{"compound": "NaHSeO4 (sodium hydrogen selenate)", "space_group": "I-4, #82", "method": "HSE06+BSE", "binding energy Eb of the lowest-energy direct exciton [eV]": 1.277, "index of refraction n at a wavelength of 589 nm accounting for electron-hole attraction": 1.911}
{"compound": "V5Cu", "space_group": "Cmmm, #65", "method": "r2SCAN", "softest optical mode frequency at q = 0 (negative if unstable) [cm⁻¹]": 142.1}
{"compound": "SrSnBr6", "space_group": "Fm-3m", "method": "PBEsol", "bulk modulus [GPa]": 20}
{"compound": "Cs3K2AgSb2", "space_group": "R-3m, #166", "system": "(0001) in-plane biaxial strain of -4.5%", "method": "r2SCAN", "remark": "without LO-TO splitting", "highest Γ-point phonon frequency [cm⁻¹]": 173}